First-principles data

formula & symmetry & method & result \\
\hline
Ir$_8$Rh$_2$Ni & No. 12 & r²SCAN & elastic constant (C46) 1.2 GPa \\
C6H9ClCuN2O4 & P-1 & HSE06 & calculated band gap 3.7 eV \\